First-principles data

Cs₃H₃S₂ [C2/m] by r²SCAN → formation energy -0.74 eV/atom
Be₂F₅Li [Ccc2] by r²SCAN+rVV10 → formation energy -3.43 eV/atom
KO₄RbW [Cm] by r²SCAN → formation energy -2.37 eV/atom
Cl₂HgPbSe [Cmcm] by r²SCAN → formation energy -0.90 eV/atom
tetragonal thallous fluoride [P4/nmm] by rev-vdW-DF2 → formation energy -1.77 eV/atom [experiment: TlF (Pbcm): formation enthalpy -324.7 kJ/mol (298 K)]
Se₂YZr [R3̄m] by PBEsol → formation energy -1.49 eV/atom
GaGeSe [P3̄m1] by r²SCAN+rVV10 → formation energy -0.44 eV/atom
Ca₂HgSi [Fm3̄m] by r²SCAN → formation energy -0.53 eV/atom
AgCl₅K₄ [I4] by r²SCAN+rVV10 → formation energy -1.94 eV/atom
Cs₃IK₄ [R3̄m] by r²SCAN → formation energy -0.38 eV/atom
KCdI [P4/nmm] by HSE06 → formation energy -0.74 eV/atom
AsClTe [C2/m] by r²SCAN+rVV10 → formation energy -0.38 eV/atom
O₅TiW [Cmcm] by r²SCAN → formation energy -2.67 eV/atom
LiRh [P6̄m2] by r²SCAN → formation energy -0.17 eV/atom
CaSn₃ [Pm3̄m] by PBE → formation energy -0.39 eV/atom [experiment: formation enthalpy -43 kcal/mol (298 K)]
Au₃Ti [Pmmn] by r²SCAN → formation energy -0.35 eV/atom